Computed values

| compound | symmetry | case | functional | remark | result |
|---|---|---|---|---|---|
| Rh(111) with no preadsorbed species | - | band of the in-plane vibration of H bonded to three Rh (the lower in wavenumber of 2 such; one mode per cell) at the reacting site before the step Cl* + H* → HCl (earlier: HCl dissociates at a bond to H), 1.0 nm² cell | r2SCAN+rVV10 | such values missed their lab check in r2SCAN+rVV10 | harmonic vibrational frequency 747 cm-1; harmonic wavenumber after deuteration (H → D) 528 cm-1 |
| hexagonal gallium nitride | - | complex of a N vacancy and a substitutional Sn impurity at the Ga site, charge +1, spin 1/2, about C1 symmetry, nucleus: Ga with 4 N at 1.94 to 1.96 Å, 5.18 Å from the atom with the most spin | DD-PBE0 on HSE06 geometries | - | ⁶⁹Ga quadrupolar coupling constant CQ 7.88 MHz; spin-up minus spin-down electron count in the atom's Voronoi cell 0.008 electrons |
| reaction HI* → H* + I* on Ru(0001) precovered with 2.5 acac per nm² | - | 1.59 nm² cell, acac: acetylacetonate | r2SCAN+rVV10//rev-vdW-DF2 | the same calculation in rev-vdW-DF2 missed its lab check on clean surfaces' barriers; the layer rearranges into a higher form than its reference, and a lower one may exist; a lower path, on which other bonds change too, may exist; any barrier to entering the layer is left out; the saddle is mainly another motion than the bond's breaking | transition-state energy referenced to the vapour-phase reactant -0.16 eV |
| Cl-terminated (-111) surface of monoclinic HfO2 with 9.2 Cl atoms per nm² | - | reaction Hf* + 4 Cl* + CH3COOH(g) → Hf vacancy + HfCl3(CH3COO)(g) + HCl(g) at a top Hf atom (originally bonded to 4 O and 3 Cl), 1.31 nm² cell | r2SCAN+rVV10 | this method missed its lab check on which materials etch; includes the strain of a crowded layer; may include a rearrangement of the surface | overall reaction energy per atom removed 1.46 eV |
| amorphous SiO2 with 4.1 F per nm² | - | O atom (bonded to C and Hf, and to Si of the surface) of intact adsorbed Hf(MeCp)2Me(OMe), coverage 0.69 per nm² | r2SCAN ΔSCF on r2SCAN+rVV10 geometries | not checked against measurements; one small patch, and a learned potential made the glass; the surface is metastable, as it has a lower form; partly dissociated, with a bond stretched by over 18% | core-level O 1s binding-energy shift (relative to O bonded to C and Hf in gaseous Hf(MeCp)2Me(OMe)) 2.18 eV; initial-state part of the O 1s shift (relative to O bonded to C and Hf in gaseous Hf(MeCp)2Me(OMe)) 2.50 eV; final-state (screening) part of the O 1s shift (relative to O bonded to C and Hf in gaseous Hf(MeCp)2Me(OMe)) -0.32 eV |
| bare tetragonal SrTiO3(001), TiO2-ended | - | ordered monolayer of the thiol C4H10S (R-SH → RS* + H*, R = butyl, H* on a surface anion), 4.95 molecules per nm², 3 per cell | rev-vdW-DF2 | protons moved, so the layer isn't quite the equation's product | n(gauche) for the tail bonds 0 per cell; ⟨N_bonds⟩ (molecule–surface) 1 per molecule; avg. bond length, adsorbate S to substrate Ti 2.46 Å |
| amorphous indium gallium zinc oxide with an atomic ratio of In:Ga:Zn = 1:3:6 | - | O atom (bonded to 2 Ga and 1 Zn; 2.82 Å from the defect) at interstitial H (charge -1; as a hydroxyl; nearest metals Zn at 2.3 Å, Zn at 2.5 Å, Ga at 2.6 Å, Ga at 2.6 Å and Zn at 2.7 Å) | LAK on r2SCAN geometries | such values missed their lab check; a learned potential made the glass; it may ionize in a larger cell; metals trap two of the electrons, and in HSE06 such forms are almost never as stable as charge +1; the sign means little, as η is near 1 | ¹⁷O QCC (C_Q) 4.90 MHz |
| vacant O site with 2 N occupying 2 adjacent O sites, near the amorphous SiO2/amorphous InGaZnO4 interface | - | 0.7 Å into the amorphous InGaZnO4 from interface 2 | hybrid DFT (HSE06) | one site in one model; a lower structure may be missing; its depth differs with its charge; not checked against measurements | passivation energy E_pass with N2 and O2 molecules as atom reservoirs, negative for exothermic, at mid-gap EF of amorphous InGaZnO4 9.55 eV |
| elementary step CH3OH* → CH2OH* + H* on CO-covered Mo(321) with 9.0 preadsorbed CO per nm² | - | 1.11 nm² cell | RPBE//rev-vdW-DF2 | the layer has a lower arrangement that the search missed; the search may have missed a lower arrangement of the layer; any barrier to entering the layer is left out | transition-state energy referenced to the vapour-phase reactant 1.55 eV |
| LiF (lithium fluoride) | Fm-3m | in shear on (111) along [11-2], other stresses relaxed | DFT (r2SCAN) | not checked against measurements; in r2SCAN an instability sets in before the peak | engineering shear strain γm corresponding to the stress maximum 42 % |
| H transfer to the surface (SiH3Cl* → SiH2Cl* + H*) on the Si-terminated TaSi2(10-12) slab with a preadsorbed F layer of 15.7 atoms nm⁻² | - | 1.53 nm² cell | optB88-vdW//rev-vdW-DF2 | the same calculation in rev-vdW-DF2 missed its lab check on clean surfaces' barriers; the layer has a lower arrangement that the search missed; the surface itself rearranges; counts from the reactant's rearranged layer; the top may be too high, as its layer is in a higher form than the reactant's; the search may have missed a lower arrangement of the layer; may include a further rebuilding of the surface; the saddle is mainly another motion than the bond's breaking | transition-state energy referenced to the vapour-phase reactant 0.94 eV |
| V_In near the interface of Al2O3 with cation-terminated In0.5Ga0.5As(001) | - | 6.4 Å into the In0.5Ga0.5As from interface 2, the lower cation-terminated (001) face of In0.5Ga0.5As against Al2O3, at a site bonded to 4 As | TASK | one site in one model; one charge is only metastable; the defect moves or rebonds away from this site; the same calculation in HSE06 missed its lab check | +3/+1 trap level above the In0.5Ga0.5As valence band edge -0.09 eV; +2/+1 trap level above the In0.5Ga0.5As valence band edge -0.59 eV; 0/-1 trap level above the In0.5Ga0.5As valence band edge -0.14 eV |
| gas-phase protolysis Pt(CH3O)(CH3)(cod) + CH3OH → Pt(CH3O)2(cod) + CH4 | - | cod: 1,5-cyclooctadiene | ωB97X-D3(BJ) | - | activation entropy ΔS‡ at 298 K and 1 bar for the singlet pathway from isolated reactants -178.8 J/(mol K); zero-point energy of the singlet transition state relative to the separated reactants -8.4 kJ mol⁻¹ |
| tetragonal (P42/nmc) phase of HfO2 with cation-site Sc on 6.25% of cation sites and anion-site H on 3.12% of anion sites | - | stress-free, one quasi-random Hf30Sc2O62H2 cell | HSE06 on r2SCAN+rVV10 geometries | the same calculation in r2SCAN+rVV10 missed its lab check | relative energy with respect to the ferroelectric Pca2_1 phase 65.9 meV per formula unit |
| layered hexagonal (held flat) AlN with Ca on 16.7% of the cation sites and Zr on 16.7% of the cation sites | - | clamped to the wurtzite phase's (0001) plane at 0% biaxial strain, one quasi-random Al32Ca8Zr8N48 cell | r2SCAN+rVV10 | - | mean atomic charge of Al from Bader analysis 2.50 e; mean atomic charge of Ca from Bader analysis 1.38 e; mean atomic charge of Zr from Bader analysis 2.28 e; mean atomic charge of N from Bader analysis -2.28 e |
| amorphous indium gallium zinc oxide with an atomic ratio of In:Ga:Zn = 1:1:4 | - | O atom (bonded to 1 Ga and 3 Zn; 3.64 Å from the defect) at interstitial H (charge -1; as a hydroxyl; nearest metals Zn at 2.5 Å, Zn at 2.5 Å, Zn at 2.5 Å, Zn at 2.8 Å and Ga at 3.2 Å) | DFT (r2SCAN) | such values missed their lab check; a learned potential made the glass; it may ionize in a larger cell; metals trap two of the electrons, and in HSE06 such forms are almost never as stable as charge +1 | ¹⁷O QCC (C_Q) 1.91 MHz; ηQ 0.40 |
| Ga dangling bond (backed by two As and one O) with added OH near the interface of Al2O3 on Ga-terminated GaAs(001) | - | 0.5 Å into the GaAs from interface 2, the lower cation-terminated (001) face of GaAs against Al2O3 | DFT (r2SCAN) | one site in one model; shallow levels aren't counted; a lower structure may be missing | stable charge from the valence band maximum to the conduction band minimum of GaAs 0.00 e |
| SiHI2 adsorbed on Ru/Si-terminated CsCl-type RuSi(110) precovered with 16.5 Ru per nm² | - | 0.97 nm² cell | r2SCAN+rVV10//rev-vdW-DF2 | the same calculation in rev-vdW-DF2 missed its lab check on clean surfaces; the program warned about an electronic state; an adsorbed state may be short-lived | formation energy w.r.t. HI(g) + SiH4(g) + H2(g) -3.65 eV; change in E_ads with respect to the pristine surface (positive = less strongly bound) -0.01 eV |
| cristobalite-like GeSe2 | I-42d | interstitial W | hybrid DFT (HSE06) | a lower state may be missing; this method missed its lab check on levels | emission bandwidth at 300 K for electron capture by a center of charge +2 0.25 eV |
| Si2N2O | Cmc21 | sinoite structure, axes c < b < a, in tension along [010], other stresses relaxed | DFT (r2SCAN) | - | relative change in volume ΔV/V0 under 30% tensile strain 11.5 %; relative change in volume ΔV/V0 under 31.2% tensile strain 11.8 %; relative change in volume ΔV/V0 under 31.9% tensile strain 12.4 %; relative change in volume ΔV/V0 under 32.5% tensile strain 12.2 % |
| Ge(100)-2×1 with the dangling bond of every dimer atom saturated by one Br | - | etch step (*Ge)2(*GeBr)GeBr + H2O(g) → (*Ge)2GeBr(OH) + *GeHBr (H2O breaking the Ge-Ge dimer bond), 1.28 nm² cell | transition-state theory on HSE06-D3(BJ)//r2SCAN+rVV10 | r2SCAN+rVV10 missed its lab check on barriers | log10 of the forward rate per vacant site (s⁻¹) from the gas at a reactant partial pressure of 1 Torr and 25 °C -21.2; log10 of the forward rate per vacant site (s⁻¹) from the gas at a reactant partial pressure of 1 Torr and 250 °C -11.3; log10 of the forward rate per vacant site (s⁻¹) from the gas at a reactant partial pressure of 1 Torr and 600 °C -5.9; log10 of the rate constant in s⁻¹ for reaction from the adsorbed state at 25 °C -17.3; log10 of the rate constant in s⁻¹ for reaction from the adsorbed state at 250 °C -4.7; log10 of the rate constant in s⁻¹ for reaction from the adsorbed state at 600 °C 2.0 |
| gas-phase dissociative ionization e⁻ + SbCl2(OiPr) → SbCl(OiPr)⁺ + Cl + 2 e⁻ | - | - | B2GP-PLYP-D3(BJ)//ωB97X-D3(BJ) | not checked against measurements | thermodynamic threshold (T = 0 K) 10.88 eV |
| vacant O site near the interface of (001)-oriented monoclinic ZrO2 on amorphous SiO2 | - | 3.5 Å into the monoclinic ZrO2 from interface 2, at a site bonded to 3 Zr | hybrid DFT (HSE06) | one site in one model | net spin magnetic moment in charge state +1 1 μB; nearest Zr–Zr spacing across the vacancy for q = +1 3.25 Å; largest Hirshfeld atomic magnetic moment, on Zr, in charge state +1 0.31 μB |
| amorphous indium gallium zinc oxide with an atomic ratio of In:Ga:Zn = 2:1:2 | - | Zn atom (with a share of the trapped electrons; neighbours O at 2.10, 2.13, 2.15 and 2.27 Å; nearest metal Ga at 2.61 Å; 1.92 Å from the defect) at an O vacancy (charge 0; the missing O was bonded to 2 Ga and 1 Zn; nearest metals Ga at 1.3 Å, Zn at 1.9 Å, Ga at 2.7 Å, Zn at 2.8 Å and In at 3.4 Å) | HSE06 on r2SCAN geometries | such values missed their lab check; a learned potential made the glass; includes a lasting rearrangement of the glass; the sign means little, as η is near 1 | ⁶⁷Zn quadrupole coupling C_Q (eQV_zz/h) -11.6 MHz; ηQ 0.98 |
| B substituting for Si at the Σ9 (221)[1-10] symmetric tilt grain boundary in diamond-cubic Si | - | substituting for Si 2.9 Å from the boundary plane, charge -1, one solute atom per 1.33 nm² | DFT (r2SCAN) | not checked against measurements; no finite-size charge correction | segregation energy from substitutional solution in bulk silicon (negative when the solute is bound) 0.03 eV |
| Si–H bond-breaking reaction of SiH(GeH3)F–H, a cluster model for SiGe, with OH⁻(aq) | - | 3 further explicit waters, etchant at 1 mol/L, associative path | r2SCAN-D4/SMD//B3LYP-D4 | this method missed its lab check; rough, as its top isn't a saddle | ΔG‡(25 °C, largest rise from reactants or any earlier minimum) 32.7 kJ mol⁻¹; decadic logarithm of the Eyring–Polanyi rate per bond in s⁻¹ at 25 °C with etchant at 1 mol dm⁻³ 7.1 |
| diffusion of the pair of substitutional S and a vacancy on Si sites along the (111) twin boundary in MnP-type NiSi | - | - | DFT (r2SCAN) | not checked against measurements | E_segr vs the same defect in bulk NiSi (<0 = bound) -1.14 eV |
| SiO2 on the polar faces of Al0.25Ga0.75N | - | N atom (bonded to 1 Al at 1.79 Å and 3 Ga at 1.88 to 2.24 Å; 2.2 Å from the defect's centre; 1.5 Å into the Al0.25Ga0.75N from the interface at the metal face (0001) of Al0.25Ga0.75N) at a Ga dangling bond (backed by three N) (charge -1; 0.2 Å into the Al0.25Ga0.75N from the interface at the metal face (0001) of Al0.25Ga0.75N) in a stack | PBEsol ΔSCF on HSE06 geometries | atoms' shifts narrowly missed their lab check; one small model of the interface | ΔBE (N 1s, same atom, with defect minus without) -1.16 eV; N 1s core-level shift in the initial-state approximation, with respect to the same atom in the absence of the defect -1.00 eV; ΔEB^final(N 1s), screening term only, vs. the same atom without the defect -0.16 eV |
| hydroxylated alpha-phase Al2O3 (0001) with 15.3 × 10¹⁴ bridging OH groups per cm² | - | C atom (in a molecule with no bond to the surface; bonded to 3 H and Si; one of 3 alike) of intact adsorbed SiMe3(OMe), coverage 0.73 per nm² | PBEsol ΔSCF on r2SCAN+rVV10 geometries | its lab check passed, but had no case like this | C 1s core-level binding energy (CLBE, from the surface's pre-adsorption vacuum level, aligned to one measured peak) 289.03 eV |
| bare (-111) surface of monoclinic ZrO2 | - | O atom (bonded to C; 5.3 Å above the adsorbate-free surface's top heavy atom) of intact adsorbed W(CO)6, coverage 0.75 per nm² | r2SCAN on r2SCAN+rVV10 geometries | - | net Bader charge of the oxygen atom in the ground state -1.14 e; Bader atomic charge q(O) in the core-hole final state, hole charge counted -0.68 e; gain in QTAIM electron population of the adsorbate due to the core hole (exaggerates the charge transfer) 0.16 |
| zinc-blende ZnS | F-43m | substitutional Pb impurity at the Zn site, in its lowest form at each charge | hybrid DFT (HSE06) | not checked against measurements | isotropic elastic dipole in charge state 0 (positive for lattice expansion) 11.3 eV |
| ZnTe | F-43m | P on Te's site next to a vacancy of Te, charge +1, Cs symmetry, local vibrational mode: the 3rd highest of 4, mainly a stretch of Zn-P | PBEsol at r2SCAN's lattice | - | harmonic vibrational frequency (64-site supercell, single k-point) 309 cm-1 |